Simulation summary

Calculations on Cr2S3 in R-3c with r2SCAN+rVV10 yield a hole effective mass in the heaviest direction of 1.12 m_e, a vertical energy spacing from the valence band edge to the next band below of 0.36 eV, a smallest vertical gap to the next band up among states near the conduction band edge of 0.00 eV and a minimum splitting between the top two valence bands near the VBM of 0.28 eV. With r2SCAN+rVV10, we obtain for Li3AuS2 in P42/mcm a hole effective mass in the heaviest direction of 1.27 m_e, a vertical energy spacing from the valence band edge to the next band below of 0.65 eV, a smallest vertical gap to the next band up among states near the conduction band edge of 0.00 eV and a minimum splitting between the top two valence bands near the VBM of 0.58 eV. Calculations on CaGa2SiO6 in P21/c with DFT (r2SCAN) yield a hole effective mass in the heaviest direction of 7.35 m_e, a vertical energy spacing from the valence band edge to the next band below of 0.18 eV, a smallest vertical gap to the next band up among states near the conduction band edge of 1.98 eV, a minimum splitting between the top two valence bands near the VBM of 0.00 eV, a magnitude of the exchange splitting of the conduction band edge of 0.00 eV and a splitting between the spin-up and spin-down valence band maxima of 0.00 eV. With r2SCAN+rVV10, we obtain for chalcopyrite MnSiP2 a hole effective mass in the heaviest direction of 1.47 m_e, a vertical energy spacing from the valence band edge to the next band below of 0.61 eV, a smallest vertical gap to the next band up among states near the conduction band edge of 0.14 eV, a minimum splitting between the top two valence bands near the VBM of 0.29 eV, a magnitude of the exchange splitting of the conduction band edge of 0.00 eV and a splitting between the spin-up and spin-down valence band maxima of 0.00 eV. Calculations on SiTe2 in I-42d with r2SCAN+rVV10 yield a hole effective mass in the heaviest direction of 0.69 m_e, a vertical energy spacing from the valence band edge to the next band below of 0.46 eV, a smallest vertical gap to the next band up among states near the conduction band edge of 0.00 eV and a minimum splitting between the top two valence bands near the VBM of 0.39 eV. Calculations on Rb2Pb4O7 in P-1 with DFT (r2SCAN) yield a hole effective mass in the heaviest direction of 6.75 m_e, a vertical energy spacing from the valence band edge to the next band below of 0.37 eV, a smallest vertical gap to the next band up among states near the conduction band edge of 1.07 eV, a minimum splitting between the top two valence bands near the VBM of 0.06 eV, a magnitude of the exchange splitting of the conduction band edge of 0.00 eV and a splitting between the spin-up and spin-down valence band maxima of 0.00 eV. With DFT (r2SCAN), we obtain for SrZrN2 in R-3m a hole effective mass in the heaviest direction of 1.10 m_e, a vertical energy spacing from the valence band edge to the next band below of 0.00 eV, a smallest vertical gap to the next band up among states near the conduction band edge of 4.24 eV, a minimum splitting between the top two valence bands near the VBM of 0.00 eV, a magnitude of the exchange splitting of the conduction band edge of 0.00 eV and a splitting between the spin-up and spin-down valence band maxima of 0.00 eV. Calculations on ordered CuI0.5Cl0.5 in P-3m1 with r2SCAN+rVV10 (remark: or more) yield a hole effective mass in the heaviest direction of 50 m_e. With DFT (r2SCAN), we obtain for LiCaSb in Pnma a hole effective mass in the heaviest direction of 0.66 m_e, a vertical energy spacing from the valence band edge to the next band below of 0.22 eV, a smallest vertical gap to the next band up among states near the conduction band edge of 0.00 eV, a minimum splitting between the top two valence bands near the VBM of 0.14 eV and a direction-averaged effective mass of electrons or holes, whichever is heavier (r2SCAN) of 0.47 m_e. With r2SCAN+rVV10, we obtain for RbAgTe in P63/mmc a hole effective mass in the heaviest direction of 3.74 m_e, a vertical energy spacing from the valence band edge to the next band below of 0.00 eV, a smallest vertical gap to the next band up among states near the conduction band edge of 0.50 eV and a minimum splitting between the top two valence bands near the VBM of 0.00 eV. With r2SCAN+rVV10, we obtain for Tl2PbHfS4 in C2/c a hole effective mass in the heaviest direction of 0.64 m_e, a vertical energy spacing from the valence band edge to the next band below of 0.96 eV, a smallest vertical gap to the next band up among states near the conduction band edge of 0.88 eV and a minimum splitting between the top two valence bands near the VBM of 0.70 eV. Calculations on half-Heusler HfPtSn with r2SCAN+rVV10 yield a hole effective mass in the heaviest direction of 0.639 m_e, a vertical energy spacing from the valence band edge to the next band below of 0.00 eV and a limited electron density-of-states effective mass of 1.75 m_e. With DFT (r2SCAN), we obtain for Rb2ZrO3 in Cmc21 a hole effective mass in the heaviest direction of 38.11 m_e, a vertical energy spacing from the valence band edge to the next band below of 0.04 eV, a smallest vertical gap to the next band up among states near the conduction band edge of 1.63 eV and a minimum splitting between the top two valence bands near the VBM of 0.00 eV. Calculations on ilmenite-type NiMnO3 in R-3 with r2SCAN+rVV10 yield a hole effective mass in the heaviest direction of 7.54 m_e, a vertical energy spacing from the valence band edge to the next band below of 0.10 eV, a smallest vertical gap to the next band up among states near the conduction band edge of 0.11 eV and a minimum splitting between the top two valence bands near the VBM of 0.00 eV. Calculations on ThTe2I2 in C2/m with r2SCAN+rVV10 yield a hole effective mass in the heaviest direction of 39.85 m_e, a vertical energy spacing from the valence band edge to the next band below of 0.42 eV, a smallest vertical gap to the next band up among states near the conduction band edge of 0.66 eV, a minimum splitting between the top two valence bands near the VBM of 0.25 eV, an average effective mass of the heavier carrier of 1.44 m_e and a contrast between electron and hole directions of 22.6. Calculations on ZnCl2 in R-3m with r2SCAN+rVV10 yield a hole effective mass in the heaviest direction of 2.124 m_e, a vertical energy spacing from the valence band edge to the next band below of 0.48 eV and an average in-plane m_h* of 1.92 m_e. With DFT (r2SCAN), we obtain for Ca3N2 in R-3c a hole effective mass in the heaviest direction of 3.12 m_e, a vertical energy spacing from the valence band edge to the next band below of 0.28 eV, a smallest vertical gap to the next band up among states near the conduction band edge of 1.97 eV and a minimum splitting between the top two valence bands near the VBM of 0.03 eV. With DFT (r2SCAN), we obtain for BaCd2As2 in I4/mmm a hole effective mass in the heaviest direction of 1.15 m_e, a density of states effective mass of holes m_dh of 0.42 m_e, a vertical energy spacing from the valence band edge to the next band below of 0.56 eV, a minimum splitting between the top two valence bands near the VBM of 0.47 eV, a contrast between electron and hole directions of 70.8 and an average effective mass of the heavier carrier of 0.30 m_e. With r2SCAN+rVV10, we obtain for InTeBr in Pnnm a hole effective mass in the heaviest direction of 1.68 m_e, a vertical energy spacing from the valence band edge to the next band below of 0.19 eV, a smallest vertical gap to the next band up among states near the conduction band edge of 0.46 eV, a minimum splitting between the top two valence bands near the VBM of 0.00 eV and an average in-plane electron effective mass of 0.21 m_e. With DFT (r2SCAN), we obtain for shcherbinaite (V2O5) a hole effective mass in the heaviest direction of 11.94 m_e, a vertical energy spacing from the valence band edge to the next band below of 0.02 eV, a smallest vertical gap to the next band up among states near the conduction band edge of 0.00 eV, a minimum splitting between the top two valence bands near the VBM of 0.00 eV and an n-type Fermi surface complexity factor N_v*K* of 1.1. Calculations on InGa2AsP2 in Cm with r2SCAN+rVV10 yield a hole effective mass in the heaviest direction of 1.40 m_e, a vertical energy spacing from the valence band edge to the next band below of 0.06 eV, a smallest vertical gap to the next band up among states near the conduction band edge of 0.83 eV, a minimum splitting between the top two valence bands near the VBM of 0.03 eV, a magnitude of the exchange splitting of the conduction band edge of 0.00 eV and a splitting between the spin-up and spin-down valence band maxima of 0.00 eV. With r2SCAN+rVV10, we obtain for TlAgI2 in I4/mcm a hole effective mass in the heaviest direction of 1.03 m_e, a vertical energy spacing from the valence band edge to the next band below of 0.44 eV, a smallest vertical gap to the next band up among states near the conduction band edge of 1.21 eV and a minimum splitting between the top two valence bands near the VBM of 0.31 eV. Calculations on BiAuO2 in Cmcm with DFT (r2SCAN) yield a hole effective mass in the heaviest direction of 2.25 m_e, a vertical energy spacing from the valence band edge to the next band below of 0.08 eV, a smallest vertical gap to the next band up among states near the conduction band edge of 0.84 eV, a minimum splitting between the top two valence bands near the VBM of 0.00 eV, a magnitude of the exchange splitting of the conduction band edge of 0.00 eV and a splitting between the spin-up and spin-down valence band maxima of 0.00 eV. Calculations on β-BiI with r2SCAN+rVV10 yield a hole effective mass in the heaviest direction of 10.49 m_e, a vertical energy spacing from the valence band edge to the next band below of 0.50 eV, a smallest vertical gap to the next band up among states near the conduction band edge of 0.33 eV, a minimum splitting between the top two valence bands near the VBM of 0.31 eV, an average effective mass of the heavier carrier of 0.78 m_e and a contrast between electron and hole directions of 2.2. With r2SCAN+rVV10, we obtain for Ba3BiBr3 in Pm-3m a hole effective mass in the heaviest direction of 0.37 m_e, a vertical energy spacing from the valence band edge to the next band below of 0.00 eV, a smallest vertical gap to the next band up among states near the conduction band edge of 0.00 eV, a minimum splitting between the top two valence bands near the VBM of 0.00 eV, a largest effective mass of either carrier type along any direction of 0.49 m_e and a larger of the electron and hole density-of-states effective masses of 1.21 m_e. Calculations on monoclinic GeP with r2SCAN+rVV10 yield a hole effective mass in the heaviest direction of 2.89 m_e, a vertical energy spacing from the valence band edge to the next band below of 0.56 eV, a smallest vertical gap to the next band up among states near the conduction band edge of 0.24 eV, a minimum splitting between the top two valence bands near the VBM of 0.40 eV and a limited electron density-of-states effective mass of 0.79 m_e. Calculations on Li2SnO3 in C2/c with DFT (r2SCAN) yield a hole effective mass in the heaviest direction of 10.08 m_e, a vertical energy spacing from the valence band edge to the next band below of 0.22 eV, a smallest vertical gap to the next band up among states near the conduction band edge of 3.89 eV, a minimum splitting between the top two valence bands near the VBM of 0.09 eV, a magnitude of the exchange splitting of the conduction band edge of 0.00 eV and a splitting between the spin-up and spin-down valence band maxima of 0.00 eV. Calculations on LuAl3C3 in P63/mmc with r2SCAN+rVV10 yield a hole effective mass in the heaviest direction of 1.03 m_e, a vertical energy spacing from the valence band edge to the next band below of 0.30 eV, a smallest vertical gap to the next band up among states near the conduction band edge of 0.17 eV, a minimum splitting between the top two valence bands near the VBM of 0.21 eV, an average effective mass of the heavier carrier of 0.36 m_e and a contrast between electron and hole directions of 16.1. With DFT (r2SCAN), we obtain for BiIrBr6 in R3 a hole effective mass in the heaviest direction of 6.27 m_e, a density of states effective mass of holes m_dh of 14.80 m_e, a vertical energy spacing from the valence band edge to the next band below of 0.33 eV, a minimum splitting between the top two valence bands near the VBM of 0.17 eV and an average in-plane m_h* of 5.44 m_e. With DFT (r2SCAN), we obtain for CaZrN2 in R-3m a hole effective mass in the heaviest direction of 0.97 m_e, a vertical energy spacing from the valence band edge to the next band below of 0.00 eV, a smallest vertical gap to the next band up among states near the conduction band edge of 4.22 eV, a minimum splitting between the top two valence bands near the VBM of 0.00 eV, a magnitude of the exchange splitting of the conduction band edge of 0.00 eV and a splitting between the spin-up and spin-down valence band maxima of 0.00 eV. With DFT (r2SCAN), we obtain for SrMg4Sb2Te2 in R-3m a hole effective mass in the heaviest direction of 2.56 m_e, a vertical energy spacing from the valence band edge to the next band below of 0.00 eV, a smallest vertical gap to the next band up among states near the conduction band edge of 0.08 eV, a minimum splitting between the top two valence bands near the VBM of 0.00 eV and a r2SCAN n-type Fermi surface complexity factor N_v*K* of 10.1. With r2SCAN+rVV10, we obtain for NiSnS2Br2 in R-3m (remark: or more) a hole effective mass in the heaviest direction of 50 m_e.